[r2SCAN-D4/SMD//B3LYP-D4] the aqueous cleavage of the Si-N bond of SiF3-N(SiH3)2 (a cluster model of silicon nitride) by NH2O⁻, 3 further explicit waters, etchant at 1 mol/L, associative path (remark: this method missed its lab check; the change with temperature is unreliable; ωB97M-V's Si-N barriers are far below those from measured etch rates): log10 of the per-bond transition state theory rate in s⁻¹ at 80 °C in 1 M etchant = 6.8
[r2SCAN meta-GGA] tantalum nitride (P-6m2, #187), Li diffusion by exchange with a vacancy, Ta-site substitutional–vacancy pair, vacancy also on the Ta site (remark: a structure wasn't relaxed in its final electronic state): Q_Bader(Li), lowest-energy state = 0.88 e, Li magnetic moment in the lowest-energy configuration = 0.01 μ_B, relaxation volume Ω_rel of the lowest-energy state = -6.7 Å3, nearest lithium-nitrogen separation in the lowest-energy state = 2.19 angstrom, nearest lithium-tantalum separation in the lowest-energy state = 2.72 angstrom
[B3LYP-D4/C-PCM] cleavage of the Si–O bond by HF in water for the Si(OH)2F-OSiH3 cluster model of SiO2, extra explicit waters: 2, etchant: 1 M, mechanism: associative (remark: this method missed its lab check): free-energy increase ΔG at 25 °C between the two states identified by ωB97M-V as setting the barrier = 54.1 kJ/mol
[DFT-LDA] a parallel bilayer of GaSe-type AlS sliding from AbbA BccB to AbbA CaaC stacking, sites lettered from the bottom, anions in capitals (remark: the same calculation in r2SCAN+rVV10 missed its lab check): shear DW width (FK model) = 4.56 nm
[TASK] interstitial hydrogen near the interface between amorphous Y2O3 and the underlying amorphous SiO2, 3.8 Å inside a-Y2O3 from interface 1, coordinated by 1 O (q = +2) or 3 Y (q = -1) (remark: one site in one model; its depth differs with its charge; the same calculation in HSE06 missed its lab check): thermodynamic charge-state transition energy (+1/-1) measured from the valence band top of amorphous Y2O3 = 2.32 eV
[harmonic transition-state theory on RPBE//rev-vdW-DF2] the reaction Ni(dmap)2* → Ni(CH3N(CH3)CH2C(CH3)O)(dmap)* + H* on Ni/Si-terminated NiSi(111) precovered with 5.2 Cl per nm², 1.54 nm² cell, dmap: 1-dimethylamino-2-propoxide (remark: the layer rearranges into a higher form than its reference, and a lower one may exist; the search may have missed a lower arrangement of the layer; may be too fast, as any rise to the separated fragments isn't counted; the reactant is unbound in this method, so this means little): log₁₀ of the forward rate constant kf (s⁻¹) at 200 °C = -0.5, log₁₀ of the forward rate constant kf (s⁻¹) at 300 °C = 2.0, log₁₀ of the forward rate constant kf (s⁻¹) at 400 °C = 3.7
[r2SCAN+rVV10] hydroxylated monoclinic HfO2(-111) slab carrying 2.3 bridging and 2.3 terminal OH groups per square nanometer, band of the Hf-O stretch of OH bonded to two Hf (mixed with the Hf-F stretch of F bonded to Hf and W; the higher in wavenumber of 2 such; one mode per cell) at the reacting site after the step O-H* + WF6 → O-WF5* + HF, lateral cell size 1.3 nm² (remark: other bonds also changed, which the equation doesn't show; the product may have lower forms): average bond length for the stretching mode = 2.093 angstrom, Cartesian interatomic force constant along the bond = 7.9 eV/Å²
[HISS] ZrSiO4 (I41/amd), interstitial H, net spin 1 μB at charge 0 and 0 μB at charge -1, in a metastable form at charge 0 (remark: one charge is never the lowest (negative U)): ΔQ (0/-1) = 2.77 amu^½ Å, largest atomic displacement between the 0 and -1 charge states = 0.73 angstrom
[rev-vdW-DF2] (0001) face of beta-Si3N4 carrying 6.0 NH2 sites and 6.0 NH sites per nm², band of the antisymmetric deformation of CH3 bonded to C (mixed with the scissor of CH2 bonded to C and N; 2 modes per cell) at the reacting site after the step N-Hf(NH2)(NEtMe)2* + NH3 → N-Hf(NH2)2(NEtMe)* + HNEtMe (earlier: Hf(NEtMe)4 binds at N-H and loses NEtMe as HNEtMe, then NH3 replaces the grafted group's NEtMe with NH2, releasing HNEtMe), lateral cell size 1.5 nm² (remark: such values missed their lab check in r2SCAN+rVV10; the product may have lower forms): harmonic vibrational frequency (intensity-weighted average) = 1442 cm-1
[r2SCAN meta-GGA] ScAl (Pm-3m, #221), W replacing Al (remark: not checked against measurements): dissolution energy of W with elemental bulk W and Al as reference states = 0.55 eV
[r2SCAN+rVV10] tetragonal (P42/nmc) HfO2 with Y on 3.12% of the cation sites and V on 3.12% of the cation sites, stress-free, one quasi-random Hf30YVO64 cell (remark: the tetragonal cell is distorted, and is tetragonal only on average; the cell is held, and may deform if free): effective polar phonon wavenumber = 227 cm-1
[r2SCAN meta-GGA] copper (Fm-3m, #225), substitutional-interstitial V-C pair (V on the Cu site), separated by 4.06 Å, 1 host atom adjacent to both, 6 Cu around C, 108-site supercell: change in relaxation volume upon pair formation = 0.0 Å3, maximum displacement d_max of the host atoms = 0.14 angstrom, partial charge on vanadium from Bader analysis = 1.02 e, closest V-Cu contact = 2.53 angstrom, off-center displacement of V = 0.04 angstrom, partial charge on carbon from Bader analysis = -0.94 e